Calculated properties

We ran r²SCAN on alpha-TiCr₂ and found that its DOS within ~0.4 eV of EF is 0.600 states/eV per atom.

When tetragonal TaMn₅Al₄ [P4/mmm, no. 123] is calculated with MACE-MPA-0 (machine-learned potential), the bulk modulus B is 131 GPa.

We ran HSE on the tetragonal PdAuAgIn (100) surface [I4̄m2, no. 119] (4.2 Å thick) and found that its calculated electronic band gap is 0.00 eV.

When cubic HfMoFe₄ [F4̄3m, no. 216] is calculated with r²SCAN, the DOS within ~0.4 eV of EF is 0.764 states/eV per atom, the spin polarization ratio near the Fermi energy is 40.67 % and the largest atomic spin magnetic moment is 2.588 μ_B.

When monoclinic Sc₃RhGaAl₂SnGe [Pm, no. 6] is calculated with HSE, the E_f is -0.88 eV per atom.

We ran MACE-MPA-0 (machine-learned potential) on Hg substituting for Cd (next to 4 Te) in Mg2Cd2SeTe3 [R3m] (1 in 8) and found that its energy of substitution is 0.64 eV.

When Pb incorporated on the Sn sublattice (Pb_Sn) in trigonal NiCuSn₂ [P3̄m1, no. 164] (site fraction 1/18) is calculated with SevenNet-0 (machine-learned potential), the energy of substitution is 0.52 eV.

We ran r²SCAN+rVV10 on Mn substituting for Sn in rutile SnO2 [P42/mnm] (1 in 8) and found that its total spin moment ms of the cell is 3 μ_B and its largest atomic spin magnetic moment is 2.696 μ_B.

We ran r²SCAN on a neutral In antisite on the Al site (In_Al) (site 3 of 5) in trigonal InAl₅P₃As₃ [P3m1, no. 156] (relative to the pure elements, supercell of 36 atoms) and found that its formation enthalpy is 1.12 eV.

When tetragonal Y₂Ir₄CuP₃ [P4̄m2, no. 115] is calculated with r²SCAN+SOC, the DOS within ~0.4 eV of EF is 0.341 states/eV per atom.

We ran r²SCAN on the monoclinic ordered GeSe₀.₅Te₀.₅ (010) surface [Cm, no. 8] (8.1 Å thick) and found that its ionization energy is 5.08 eV.

When the rhombohedral Y₃Se₂ (112̄0) surface [R3̄m, no. 166] (5.8 Å thick) is calculated with r²SCAN, the mean nearest-neighbour (NN) spacing is 2.804 Å, the film thickness (nucleus to nucleus) is 4.279 Å and the min. internuclear distance is 2.749 Å.

When Te incorporated on the Mg sublattice (Te_Mg) (site 2 of 2) in orthorhombic magnesium orthovanadate (Mg₃V₂O₈) [Cmce, no. 64] (site fraction 1/6) is calculated with PBEsol+DMFT, the largest screened d-shell local moment in the paramagnetic phase is 0.967 μ_B and the maximum equal-time d-shell moment is 1.607 μ_B.

We ran MS0 on Sn incorporated on the Sb sublattice (Sn_Sb) in hexagonal Hf₅GaSb₃ [P6₃/mcm, no. 193] (site fraction 1/12) and found that its DOS within ~0.4 eV of EF is 0.402 states/eV per atom.

When the hexagonal SrAuBi (112̄0) surface [P6̄m2, no. 187] (11.9 Å thick) is calculated with GGA-PBEsol (remark: doubtful), the work function Φ is 3.45 eV.

We ran DFT-LDA on P substituting for C (site 3 of 4) in Hf2TiC3 [P-3m1] (1 in 24) (remark: doubtful: it includes the strain energy of another functional's geometry) and found that its energy of substitution is 0.85 eV.

When SnGe2Te3 [P3m1] is calculated with r²SCAN+rVV10, the cell volume per atom is 29.0 Å^3/atom.

We ran r²SCAN+rVV10 on P incorporated on the O sublattice (P_O) (site 6 of 7) in monoclinic PbZr₃O₇ [P2₁/m, no. 11] (site fraction 1/28) and found that its total spin moment ms of the cell is 1 μ_B and its largest atomic spin magnetic moment is 0.425 μ_B.

When a (001)-oriented slab of ZrIn₂ (thickness ~14 Å, Al replacing the outermost In atoms) is calculated with r²SCAN, the DOS within ~0.2 eV of EF is 0.372 states/eV per atom.

When orthorhombic Ti₂W₂CrMoCo₁₀ [Imm2, no. 44] is calculated with PBEsol+DMFT, the largest screened d-shell local moment in the paramagnetic phase is 1.424 μ_B and the maximum equal-time d-shell moment is 2.367 μ_B.

We ran DFT-LDA on the tetragonal RhNi (100) surface [I4₁/amd, no. 141] (3.6 Å thick) and found that its magnetization M is 0.28 μB per atom.

When a neutral N antisite on the C site (N_C) (next to 3 Ti and 3 W) in rhombohedral Ti₄WC₄N [R3̄m, no. 166] (40-site supercell) is calculated with GGA-PBEsol, the DOS within ~0.4 eV of EF is 0.284 states/eV per atom.

We ran GGA-PBEsol on the tetragonal Fe₅Pt₂Pd₂Ni (110) surface [P4mm, no. 99] (5.6 Å thick) (remark: doubtful) and found that its spin polarization ratio near the Fermi energy is -62.20 %.

We ran r²SCAN+D3(BJ) on Ga6NAs4Sb [Cm] and found that its DOS within ~0.4 eV of EF is 0.085 states/eV per atom.

When the tetragonal LaAuZn₂In (100) surface [I4̄m2, no. 119] (4.4 Å thick) is calculated with GGA-PBEsol (remark: doubtful), the DOS within ~0.2 eV of EF is 0.722 states/eV per atom.

We ran GGA-PBEsol on monoclinic Ni₇Al₃ [C2/m, no. 12] and found that its DOS within ~0.4 eV of EF is 0.782 states/eV per atom.

When the monoclinic Y₆P₅As (010) surface [C2/m, no. 12] (11.9 Å thick) is calculated with HSEsol (remark: doubtful: it includes the strain energy of another functional's geometry), the γ_surf is 1.69 J/m2.

We ran HSE on tetragonal actinium oxybromide (AcOBr) [P4/nmm, no. 129] and found that its calculated electronic band gap is 5.50 eV.

When orthorhombic HfTiZr₂Co₂Si₄ [C222, no. 21] is calculated with GGA-PBEsol (remark: doubtful: it relaxed to a cell whose proportions differ from the given one's by over 8%), the magnetization M is 0.19 μB per atom.

We ran HSE on the orthorhombic ordered Cd₀.₅Zn₀.₅O (100) surface [Pna2₁, no. 33] (11.8 Å thick) and found that its calculated minimum direct band gap is 1.759 eV.

We ran mTASK on Cd4O2SeS [I-4] and found that its hole conductivity effective mass (directional harmonic mean) is 0.455 m_0.

We ran rMGGAC on Bi incorporated on the Sn sublattice (Bi_Sn) (site 2 of 2) in monoclinic MgPb₂Sn₃Te₆ [C2/m, no. 12] (with 16.7% bismuth) and found that its calculated widest DOS gap near the Fermi level EF is 0.734 eV and its calculated HOMO-LUMO gap is 0.000 eV.